Relaxed structures from a DFT study of B on N's site next to interstitial H in BN (P63/mmc); at the measured lattice

They can include metastable forms, forms that only their symmetry keeps from distorting, and reference structures, such as a clean host or a free molecule. Many lattices were held, and may come from another functional. Learned potentials proposed many of the starting structures, and made any amorphous part.

A supercell with the defect (85 B, 1 H and 83 N atoms, charge -1), relaxed in r2SCAN:
169
Lattice="-8.764 6.5056 -6.661 -8.764 6.5056 6.661 8.764 6.5056 -6.661" pbc="T T T"
N 0.037 11.621 -11.694
B -1.249 12.302 -11.684
N -1.249 13.761 -11.7
B -6.259 9.394 -8.314
B 3.753 9.394 -8.314
N -5.008 10.117 -8.282
N 2.503 10.117 -8.282
B -5.008 11.562 -8.3
N -6.261 12.285 -8.326
N -3.757 12.285 -8.289
N -1.253 12.284 -8.26
B -6.262 13.731 -8.328
B -3.757 13.729 -8.319
B -1.253 13.727 -8.308
N -5.008 14.454 -8.332
N -2.504 14.453 -8.323
B -5.008 15.9 -8.33
N -6.26 16.623 -8.326
B -3.753 9.396 -8.226
B -1.253 9.397 -8.167
B 1.247 9.396 -8.226
B -2.505 11.558 -8.238
B -0.001 11.559 -8.237
N -1.252 7.944 -8.109
N -2.508 10.119 -8.149
N 0.003 10.119 -8.148
N -10.013 11.583 -5.081
N -7.494 11.578 -5.051
B -8.748 12.303 -5.097
N -8.734 13.727 -5.123
N -6.233 5.096 -5.026
N -3.741 5.089 -4.99
N -1.249 5.088 -4.974
N 1.243 5.089 -4.99
N 3.735 5.096 -5.026
N 6.229 5.115 -5.032
B -7.493 5.825 -5.049
B -4.994 5.814 -5.001
B -2.497 5.813 -4.97
B -0.001 5.813 -4.97
B 2.495 5.814 -5.001
B 4.995 5.825 -5.049
N -7.495 7.271 -5.039
N -4.994 7.26 -4.988
N -2.498 7.257 -4.952
N 0 7.257 -4.952
N 2.496 7.26 -4.988
N 4.997 7.271 -5.039
B -8.759 7.976 -5.036
B -6.247 7.984 -5.007
B -3.747 7.981 -4.962
B 1.25 7.981 -4.962
B 3.749 7.984 -5.008
B 6.262 7.977 -5.036
N -8.758 9.422 -5.033
N -6.246 9.425 -4.998
N -3.747 9.425 -4.956
N 1.249 9.425 -4.956
N 3.748 9.425 -4.999
B -10.013 10.146 -5.046
B -7.502 10.141 -5.027
B -4.998 10.148 -4.98
B 2.5 10.148 -4.98
N -4.995 11.591 -4.991
N -2.497 11.591 -4.955
N -0.001 11.591 -4.954
B -6.249 12.313 -5.027
B -3.747 12.314 -4.978
B -1.249 12.313 -4.96
N -6.24 13.755 -5.033
N -3.743 13.757 -4.991
N -1.249 13.758 -4.975
B -10.013 14.441 -5.008
B -7.499 14.486 -5.045
B -4.994 14.482 -5.015
B -2.496 14.482 -4.985
N -7.44 15.934 -5.001
N -4.971 15.928 -5.028
B -6.219 16.655 -5.031
B -1.249 7.98 -4.945
N -1.249 9.424 -4.934
B -2.498 10.146 -4.948
B 0 10.146 -4.948
B -8.675 16.68 -4.804
B -10.012 15.941 -4.466
H -10.012 15.059 -3.637
B -2.505 2.888 -1.677
B 0 2.887 -1.678
N -3.757 3.611 -1.674
N -1.252 3.611 -1.683
N 1.252 3.611 -1.674
B -3.756 5.057 -1.672
B -1.253 5.058 -1.677
B 1.251 5.057 -1.672
N -5.009 5.78 -1.665
N -2.505 5.779 -1.677
N 0 5.779 -1.677
B -7.512 7.223 -1.657
B -5.007 7.226 -1.667
B -2.503 7.227 -1.661
B -0.002 7.227 -1.661
N -8.765 7.947 -1.661
N -6.261 7.948 -1.671
N -3.757 7.949 -1.667
N -1.252 7.948 -1.664
N 1.252 7.949 -1.667
B -11.268 9.392 -1.666
B -8.765 9.392 -1.666
B -6.261 9.394 -1.669
B -3.755 9.395 -1.654
B 1.25 9.395 -1.654
N -12.519 10.117 -1.667
N -10.016 10.116 -1.659
N -7.514 10.117 -1.668
N -5.01 10.117 -1.665
N -2.505 10.117 -1.651
N 0 10.117 -1.651
B -15.024 11.562 -1.659
B -5.01 11.562 -1.659
N -13.771 12.286 -1.651
N -6.262 12.286 -1.651
N -3.758 12.285 -1.662
N -1.252 12.285 -1.658
B -3.758 13.73 -1.664
B -1.253 13.729 -1.667
N -15.023 14.454 -1.656
N -5.01 14.454 -1.656
N -2.505 14.454 -1.674
B -6.262 5.056 -1.639
N -7.513 5.779 -1.627
B -1.252 9.393 -1.638
B -12.519 11.563 -1.644
B -10.016 11.562 -1.624
B -7.514 11.563 -1.645
B -2.504 11.56 -1.648
B -0.001 11.56 -1.648
N -11.268 12.285 -1.604
N -8.765 12.285 -1.605
B -13.769 13.732 -1.634
B -6.264 13.732 -1.634
N -12.518 14.454 -1.58
N -7.515 14.454 -1.58
B -11.265 13.731 -1.541
B -8.767 13.732 -1.541
N -2.528 7.221 1.539
N -2.504 2.917 1.628
B -3.759 3.636 1.634
N -3.767 5.073 1.61
B -5.013 5.807 1.634
B -2.514 5.798 1.565
N -5.022 7.25 1.629
B -6.269 7.976 1.647
B -3.763 7.981 1.617
N -6.29 9.422 1.633
B -5.043 10.149 1.631
N -6.267 5.085 1.671
B -7.515 5.808 1.684
N -7.52 7.252 1.671
B -8.766 7.977 1.676
N -11.255 9.422 1.671
N -8.771 9.422 1.671
N -3.821 9.428 1.662
B -12.5 10.148 1.658
B -10.013 10.149 1.677
B -7.526 10.148 1.657
B -2.586 10.175 1.859
N -7.511 5.78 4.999
B -7.511 7.224 4.997
N -8.764 7.948 4.987
